First-principles data

Within one-shot HSE06 on r2SCAN+rVV10 orbitals and geometries, a free-standing (110) film of 6 cation layers cut from α-PbO2-type (Pbcn) SnO2 (indexed on a 4.7 × 5.7 × 5.2 Å cell, bare) (remark: not checked against measurements; a one-shot gap may be too wide; the k-mesh can miss a band edge) is found to have an EA (average of both surfaces) of 5.55 eV and a calculated E$_{g}$ (counting any surface states) of 2.76 eV.
a slab model of the antipolar orthorhombic Pbca HfO$_{2}$ (001) surface (free-standing, 6 cation layers) (indexed with a = 10.0 Å, b = 5.2 Å, c = 5.0 Å, no adsorbates) was studied in r2SCAN+rVV10 (remark: not checked against measurements; the k-mesh can miss a band edge), where its electron affinity from the bulk CBM, averaged over both surfaces equals 2.96 eV.
an unsupported 6-cation-layer (010) slab cleaved from ferroelectric o-ZrO$_{2}$ (Pca21) (polar along c, peroxide formed by adding 1 O to each face of the 27 Å² cell) was studied in HSE06 on r2SCAN+rVV10 geometries (remark: not checked against measurements; the k-mesh can miss a band edge), where its electron affinity from the bulk CBM, averaged over both surfaces equals 2.94 eV.
an unsupported 8-cation-layer (101) slab cleaved from ferroelectric o-Hf$_{0.5}$Zr$_{0.5}$O$_{2}$ (Pca21) (polar axis c, Hf and Zr in alternate planes, in-plane lattice relaxed, with areas as cut, with 1 × (OH⁻ added on the positive face and H⁺ added on the negative face) per 37 Å² cell) was studied in r2SCAN+rVV10 (remark: not checked against measurements; sensitive to the arrangement of H; the k-mesh can miss a band edge), where its depth of the bulk conduction band minimum below the vacuum level of the positive polar face equals 1.71 eV and its EA (bulk band edge, negative polar face) equals 1.76 eV.
Within r2SCAN+rVV10, a freestanding (210)-oriented brookite (Pbca) TiO$_{2}$ film 4 cation layers thick (indexed with a = 9.2 Å, b = 5.4 Å, c = 5.1 Å, no adsorbates) (remark: not checked against measurements; the k-mesh can miss a band edge) is found to have an electron affinity from the bulk CBM, averaged over both surfaces of 4.80 eV.
Within r2SCAN+rVV10, a free-standing (100) film of 12 cation layers cut from rock salt (Fm-3m) AlN (bare) (remark: not checked against measurements; the k-mesh can miss a band edge) is found to have an electron affinity from the bulk CBM, averaged over both surfaces of -0.71 eV.
a wurtzite ZnO (10-10) slab model (space group P63mc, 6 cation layers, no substrate) (2×1 surface unit cell, area 34 Å², HF adsorbed on both sides, 3 on each) was studied in r2SCAN+rVV10 (remark: not checked against measurements; sensitive to the arrangement of H; the k-mesh can miss a band edge), where its electron affinity from the bulk CBM, averaged over both surfaces equals 5.22 eV.